Simulation summary

[r2SCAN] rhombohedral BNb2 in R3m, no. 160: DOS within ~0.2 eV of EF = 0.669 states/eV per atom
[MACE-MPA-0 (machine-learned potential)] orthorhombic Ba2Pd3 in Immm, no. 71, same cell size and shape as Sr2Pd3 (remark: without LO-TO splitting): highest phonon wavenumber at q = 0 (without LO–TO splitting) = 170 cm-1
[HISS] monoclinic GeLi2S2Se2Sr in C2, no. 5: average volume per atom = 22.4 Å^3/atom
[HSE06] Ti2NbPd in Fm-3m: elastic modulus C44 = 36.92 GPa, Poisson's ratio νH in the Hill approximation = 0.348, speed of sound (longitudinal, polycrystalline) = 5.503 km s⁻¹, transverse sound velocity vt of the polycrystalline aggregate = 2.656 km s⁻¹, elastic Debye temperature θD = 353.7 K
[HSE06] tetragonal AgCuSr2 in P4/mmm, no. 123: formation enthalpy = -0.08 eV/atom
[r2SCAN] trigonal HfMoP4Ta2 in P3m1, no. 156, same cell size and shape as Ta2NbMoP4: mean nearest-neighbour distance = 2.488 angstrom, mean distance d_avg of the 6 nearest atoms from the Hf site = 2.606 angstrom
[PET-OMAD-S (machine-learned potential)] Pd2AuIn in P4/mmm: average volume per atom = 16.2 Å^3/atom
[r2SCAN] tetragonal AgAsCuO4 in I-4, no. 82: hole effective mass (harmonic mean over directions) = 1.357 m_0, largest atomic spin magnetic moment = 0.660 Bohr magnetons
[r2SCAN] tetragonal Pt8Ta in I4/mmm, no. 139 (remark: without LO-TO splitting): highest phonon wavenumber at q = 0 (without LO–TO splitting) = 177 cm-1
[HSE06] LaPdIn3 in I4mm (remark: doubtful: it includes the strain energy of another functional's geometry): formation enthalpy = -0.72 eV/atom
[HSE06] rhombohedral Hf2W3 in R-3m, no. 166, same cell size and shape as Ti2W3: lowest Γ-point phonon frequency excluding acoustic modes (imaginary reported as negative) = 135.2 cm-1
[SevenNet-l3i5 (machine-learned potential)] tetragonal FH2Na2Rb in I4/mmm, no. 139 (remark: without LO-TO splitting): highest phonon wavenumber at q = 0 (without LO–TO splitting) = 1009 cm-1
[PBEsol] tetragonal ordered MgSe0.5Te0.5 in I-42d, no. 122, ε_biax = -2.4% in the (001) plane: strain energy = 4.157 meV/atom, average of the two in-plane principal stresses (tension taken as positive) = -0.968 GPa
[r2SCAN+D3(BJ)] trigonal Hf2SSe5Sn in P3m1, no. 156, [11-20] axis strained uniaxially by +1.6%: average volume per atom = 25.4 Å^3/atom
[HISS+SOC] tetragonal Ag2MgSnTe4 in I-4, no. 82: average volume per atom = 33.5 Å^3/atom
[PBEsol] CsLiHfF6 in P312: εs = 6.3